{"compound": "amorphous InGaZnO4 of low density (5.53 g/cm³)", "system": "O atom (bonded to 1 In and 2 Zn at 1.96 to 2.06 Å), defect-free, quenched sample 5", "method": "r2SCAN with semicore states", "remark": "such values missed their lab check; a learned potential made the glass; the sign means little, as η is near 1", "C_Q(¹⁷O) [MHz]": -5.19}